Computed values

crystal & symmetry & case & functional & lowest zone-center optical phonon frequency (negative if imaginary) [1/cm] \\
\hline
ordered AlSb$_{0.25}$As$_{0.75}$ & P$\bar{4}$3m & +1.5% biaxial strain parallel to (001) & PET-OMAD-S+D3(BJ) (machine-learned potential) & 71.69 \\
hexagonal WSi$_2$ & - & +2% biaxial strain parallel to (11$\bar{2}$0) & r2SCAN & 147.2 \\
ordered In$_{0.5}$Ga$_{0.5}$Se$_{0.5}$Te$_{0.5}$ & R3m & +1.5% biaxial strain parallel to (0001) & LDA & 41.56 \\
ordered RuGe$_{0.25}$Si$_{0.75}$ & R3 & +3.6% biaxial strain parallel to (11$\bar{2}$0) & PBEsol & 136.1 \\
B2 CuZr & - & (111) plane strained biaxially by +3%, remaining dimensions unchanged & EAM (force field) & 186.0 \\
Cs$_2$FBr & Fm$\bar{3}$m & - & WC & -65.45 \\
IrNi$_3$Ge$_2$Si$_2$ & Pm & - & PET-OMat-S (machine-learned potential) & 101.5 \\
ScSbO$_4$ & I4$_1$/amd & - & MACE-MPA-0 (machine-learned potential) & 88.16 \\